Simulation summary

compound	symmetry	theory	result
La2Rh4Sn3As	P-4m2, #115	r2SCAN	free-carrier plasma frequency 3.54 eV; RMS Fermi velocity 4.52 ×10⁵ m/s; product of resistivity and mean free path 18.5 ×10⁻¹⁶ Ω m²; plasma frequency along the direction where it is lowest 2.35 eV; largest principal plasma frequency 4.00 eV; resistivity × MFP along the best axis 14.3 ×10⁻¹⁶ Ω m²
U2Al3C4	P63/mmc, #194	r2SCAN	Fermi-level density of states 0.74 per eV per atom
RbMgCo2Br8	P-1, #2	HSE06	calculated smallest direct gap 0.42 eV
CaMnOsP2	I-4m2, #119	r2SCAN	net magnetization 0.0 μ_B/atom